compound	symmetry	method	result
monoclinic RuTcI$_4$Cl$_2$	C2/m	r²SCAN+rVV10	mean atomic volume 31.2 Å³/atom
SrAuGa2Si	I4mm	DFT (PBE)	magnetic moment per atom 0.00 μB/atom
cubic Nb$_3$W	Pm$\bar{3}$n	DFT (r2SCAN)	magnetic moment per atom 0.00 μB/atom
tetragonal ordered AuI$_{0.5}$Cl$_{0.5}$	I4$_1$md	DD-r²SCANH with spin-orbit coupling	calculated energy gap 3.01 eV